Computed values

formula; symmetry; case; theory; remark; result; experiment
monoclinic Mg3CdZn2Se6; No. 8; -; DFT-HSE06; -; "calculated largest gap near E_F 2.542 eV; calculated ε(lowest unoccupied) − ε(highest occupied) 2.542 eV"; -
tetragonal Y2PtAg(110); No. 123; film 7.4 angstroms in thickness; HSEsol; -; vacuum work function 3.2 eV; -
orthorhombic Ni5Si; No. 59; -; MS-PBEl; -; "electronic density of states near the Fermi level (within about 0.4 eV) 0.839 states/eV per atom; spin polarisation in the vicinity of the Fermi level -36.80 %; highest spin magnetic moment among all atomic sites 0.459 Bohr magnetons"; -
cubic La6In2N; No. 225; -; DFT-r2SCAN; -; average volume per atom 30 Å^3/atom; -
monoclinic ordered In0.75Al0.25Sb; No. 5; neutral Sb vacancy (VSb) (next to 1 Al and 3 In), 48 atoms per supercell; DFT-HSE06; doubtful: the step to a band edge, which was taken from another method's bands, may not hold here; calculated largest gap near E_F 0.459 eV; -
orthorhombic Ru2Co3(001); No. 71; film 12.6 angstroms in thickness; PBEsol+SOC; doubtful: it includes the strain energy of another functional's geometry; specific surface energy 3.4 J/m^2; -
triclinic Pt5S2Se6Te2; No. 1; Sb incorporated on the Te sublattice (SbTe) (site 1 of 2), substitution level 1/4; MACE-MPA-0 (machine-learned potential); doubtful: it includes the strain energy of another functional's geometry; substitutional energy 0.4 eV; -
ilmenite cadmium metastannate; -; neutral antisite Sn on the Cd sublattice (SnCd), 40 atoms per supercell; DD-PBE0; -; "calculated largest gap near E_F 1.836 eV; calculated ε(lowest unoccupied) − ε(highest occupied) 1.827 eV"; undoped CdSnO3 (ilmenite, R-3): band gap = 3.07 eV
monoclinic GaAl3B4N8; No. 8; O incorporated on the N sublattice (ON) (site 3 of 8), substitution level 1/16; vdW-DF; doubtful: it includes the strain energy of another functional's geometry; substitutional energy 0.5 eV; -
Ni2HfGe2; I4/mmm; (100) surface, 7.6 Å film; DFT-HSE06; -; electronic density of states near the Fermi level (within about 0.2 eV) 0.544 states/eV per atom; -
hexagonal ordered Hf0.25Zr0.75N; No. 187; neutral N vacancy (VN) (next to 6 Zr), 32 atoms per supercell; rev-vdW-DF2; -; electronic density of states near the Fermi level (within about 0.4 eV) 0.319 states/eV per atom; -
monoclinic FeCo3Pt; No. 11; -; EV93; -; "electronic density of states near the Fermi level (within about 0.2 eV) 0.874 states/eV per atom; spin polarisation in the vicinity of the Fermi level -65.31 %; highest spin magnetic moment among all atomic sites 2.850 Bohr magnetons"; -